In₄NAs₃ (P4̄m2, No. 115), Nᵢ⁰ center, 32-atom cell | BEEF-vdW | cell spin magnetic moment: 0.917 μB | maximum site-projected spin moment: 0.230 μB
ScRuIn (I4mm, No. 107), (110) face, 7.1 Å film | GGA-PBEsol | surface energy per unit area: 1.59 J/m2
Hf₄TiV₂N₇ (R3m, No. 160), Nb_Hf center (site 4 of 4), 8.33% Nb | GGA-PBEsol (remark: doubtful: the cells may differ in a second way, such as a distortion that only some of them made, so their differences needn't come from the stated change) | mean density of states in a window of roughly ±0.4 eV centred on E_F: 0.428 states/eV per atom | degree of spin polarisation around E_F: 1.92 % | cell spin magnetic moment: 0.310 μB | maximum site-projected spin moment: 0.724 μB
MgSc₃In (Cmcm, No. 63), (010) face, 10.3 Å film | GGA-PBEsol | mean density of states in a window of roughly ±0.2 eV centred on E_F: 1.677 states/eV per atom
Mg₂In₄Ga (P1, No. 1), Zn_In center (site 8 of 8), 1 in 16 | HSE | substitutional energy: 0.23 eV
scheelite-type BaWO4 (I41/a), Ge substituting for W, 12.5% Ge | HSE | calculated largest eigenvalue gap in the neighborhood of the Fermi level: 4.306 eV | calculated HOMO-LUMO energy gap ΔE_HL: 0.000 eV | cell spin magnetic moment: 2 μB | maximum site-projected spin moment: 0.435 μB
Hf2Zr2S5Te3, sheet | HSE | mean density of states in a window of roughly ±0.4 eV centred on E_F: 0.097 states/eV per atom
SrPtAuAl5 (Imm2), (100) surface, 8.2 Å film | HSE (remark: doubtful: it includes the strain energy of another functional's geometry) | surface energy per unit area: 1.24 J/m2
FrHO (Cmc2₁, No. 36), Va_O⁰ center, 36-atom cell, from the pure elements | MS1 (remark: doubtful: it includes the strain energy of another functional's geometry) | ΔE_f: 3.56 eV
InAl₃N₃P (P3m1, No. 156) | DFT-LDA | mean density of states in a window of roughly ±0.4 eV centred on E_F: 0.070 states/eV per atom
alpha-CuI₂O₆, Au_Cu center, 1 in 4 | HISS (remark: doubtful) | calculated largest eigenvalue gap in the neighborhood of the Fermi level: 3.101 eV
NdTeCl (P4/nmm) | GGA-PBEsol | lattice parameter a: 4.408 Å | unit-cell edge length c: 8.046 Å | volumetric mass density: 6.527 g/cm³ | mean nearest-neighbor separation: 3.013 Å | shortest interatomic distance: 2.914 Å